DFT results

compound, system, method, remark, result
Si dangling bond with three Si back-bonds in the near-interface region of Si(001) covered by HfSiO₄, "0.5 Å into the Si from interface 2, the lower (001) face of Si against HfSiO4, total charge 0, reaction: Si-H + H′2 → Si-H′ + HH′", HSE06 + transition-state theory with a kT/h prefactor, one path at one site in one model; this method missed its lab check, log10 of the ZPE-corrected forward rate constant in s⁻¹ at 125 °C -17.6; log10 of the ZPE-corrected forward rate constant in s⁻¹ at 400 °C -4.9; log10 of the ZPE-corrected reverse rate constant in s⁻¹ at 125 °C -18.1; log10 of the ZPE-corrected reverse rate constant in s⁻¹ at 400 °C -5.2
surface reaction CHCHCCH(ads) + O(ads) → CHCCHC(ads) + OH(ads) on Ir(100), -, optB88-vdW//rev-vdW-DF2, the same calculation in rev-vdW-DF2 missed its lab check, activation energy relative to the separately adsorbed reactants 1.06 eV